Simulation summary

EuGe2-type CaSi<sub>2</sub> (P-3m1, no. 164), (11-20) face, 11.6 Å film by DFT-LDA -> workfunction 4.1 eV